Computed values

When hexagonal NaYPb [P6₃/mmc, #194] is calculated with DFT-r2SCAN, the crystal density is 6.40 g/cm3, the E_hull (compound itself excluded from the hull) is 0 meV atom⁻¹, the cohesive energy (E_coh) is 3.20 eV atom⁻¹ and the density of states at the Fermi level is 0.08 per eV per atom.
We ran DFT-PBE on monoclinic LiSrAlSb₂ [P2/m, #10] and found that its crystal density is 4.28 g/cm3, its E_hull (compound itself excluded from the hull) is -10 meV atom⁻¹ and its cohesive energy (E_coh) is 3.07 eV atom⁻¹.
When CaScGeSi [Pmmn] is calculated with DFT-PBE, the crystal density is 3.62 g/cm3, the cohesive energy (E_coh) is 4.26 eV atom⁻¹ and the density of states at the Fermi level is 0.43 per eV per atom.
When orthorhombic Sr₄PS₂Cl [Cmmm, #65] is calculated with DFT-r2SCAN, the crystal density is 3.48 g/cm3, the E_hull (compound itself excluded from the hull) is 9 meV atom⁻¹ and the cohesive energy (E_coh) is 4.42 eV atom⁻¹.
When tetragonal MnReO₂Cl₄ [I4/m, #87] is calculated with r2SCAN+rVV10, the crystal density is 4.18 g/cm3 and the cohesive energy (E_coh) is 4.15 eV atom⁻¹.
We ran DFT-r2SCAN on orthorhombic MgMnVTe₃ [Amm2, #38] and found that its crystal density is 5.75 g/cm3, its E_hull (compound itself excluded from the hull) is 43 meV atom⁻¹ and its cohesive energy (E_coh) is 3.45 eV atom⁻¹.
We ran DFT-r2SCAN on tetragonal CsLiWO₄ [I4̄, #82] and found that its crystal density is 4.19 g/cm3, its E_hull (compound itself excluded from the hull) is 75 meV atom⁻¹ and its cohesive energy (E_coh) is 5.43 eV atom⁻¹.
When hexagonal NbN [P6̄2m, #189] is calculated with DFT-r2SCAN, the crystal density is 7.75 g/cm3, the E_hull (compound itself excluded from the hull) is -103 meV atom⁻¹, the cohesive energy (E_coh) is 6.95 eV atom⁻¹ and the density of states at the Fermi level is 0.12 per eV per atom. As measured, NbN (NaCl type, Fm-3m) has a cohesive energy of 7.49 eV per atom. As measured, NbN (hexagonal) has a density of 8.4 g/cm³.
When orthorhombic ZrP₂ [Pnma, #62] is calculated with DFT-r2SCAN, the crystal density is 5.03 g/cm3, the cohesive energy (E_coh) is 5.24 eV atom⁻¹ and the density of states at the Fermi level is 0.13 per eV per atom. As measured, ZrP2 (Pnma) has a density of 5.098 g/cm³ (X-ray).
We ran r2SCAN+D4 on monoclinic (CNCl)₂(C₂Cl₆) [C2/m, #12] and found that its crystal density is 1.77 g/cm3 and its E_hull (compound itself excluded from the hull) is 210 meV atom⁻¹.
We ran r2SCAN+rVV10 on tetragonal CuAlS₂ [P4̄m2, #115] and found that its crystal density is 3.54 g/cm3, its E_hull (compound itself excluded from the hull) is 12 meV atom⁻¹ and its cohesive energy (E_coh) is 4.46 eV atom⁻¹. Measurements on CuAlS2 (I-42d) find a density of 3.45 g/cm³.
We ran DFT-PBE on cubic Laves phase TaCo₂ (spin-unpolarized) and found that its crystal density is 13.07 g/cm3, its cohesive energy (E_coh) is 6.28 eV atom⁻¹ and its density of states at the Fermi level is 1.87 per eV per atom. Measurements on TaCo2 (α, MgZn2 type, P63/mmc) find a density of 12.73 g/cm³ (X-ray density, X-ray diffraction).
We ran DFT-PBE on rhombohedral MgVH₄ [R3̄m, #166] and found that its crystal density is 3.03 g/cm3, its E_hull (compound itself excluded from the hull) is 51 meV atom⁻¹, its cohesive energy (E_coh) is 2.80 eV atom⁻¹ and its density of states at the Fermi level is 0.21 per eV per atom.
We ran DFT-r2SCAN on SrAuBi [P-6m2] and found that its crystal density is 8.91 g/cm3, its E_hull (compound itself excluded from the hull) is 46 meV atom⁻¹, its cohesive energy (E_coh) is 3.30 eV atom⁻¹ and its density of states at the Fermi level is 0.21 per eV per atom.
When rhombohedral KCuNiF₆ [R3̄m, #166] is calculated with r2SCAN+U, the crystal density is 3.92 g/cm3.
We ran r2SCAN+rVV10 on Li3Ti3Cl14 [P1] and found that its crystal density is 2.31 g/cm3, its E_hull (compound itself excluded from the hull) is 29 meV atom⁻¹ and its cohesive energy (E_coh) is 3.85 eV atom⁻¹.